Calculated properties

1. ReMoO₆ (P4/mmm), +1% biaxial strain in the (001) plane: LDA density of electronic states g(E) within roughly 0.2 eV on either side of the Fermi level 0.155 states/eV per atom, E_strain 5.214 meV atom⁻¹, mean biaxial stress (tension positive) 6.406 GPa
2. MnFeCo6 (P4/mmm): GGA-PBE density of electronic states g(E) within roughly 0.2 eV on either side of the Fermi level 1.459 states/eV per atom, spin polarisation in the vicinity of the Fermi level -13.69 %, highest spin magnetic moment among all atomic sites 2.550 Bohr magnetons